Simulation summary

## lithium zinc bromide LiZnBr₃ (#11)
r2SCAN+rVV10 shifted to the HSE06 gap results
refractive index at 589 nm (along c): 1.85
refractive index at 589 nm (along b): 1.86
refractive index at 589 nm (perpendicular to the bc plane): 1.87

## Ca₂GeI₆ (#162)
r2SCAN+rVV10 shifted to the HSE06 gap results
refractive index at 589 nm (across c): 2.34
refractive index at 589 nm (along c): 2.29

## C₅H₇Cl₂NO₂ (#14)
r2SCAN+rVV10 shifted to the HSE06 gap results
refractive index at 589 nm (along b): 1.67
refractive index at 589 nm (at 45° from c): 1.73
refractive index at 589 nm (at 30° from a): 1.95

## La5Ge3N9 (Aea2)
r2SCAN shifted to the HSE06 gap results
refractive index at 589 nm (along a): 2.67
refractive index at 589 nm (along b): 2.69
refractive index at 589 nm (along c): 2.60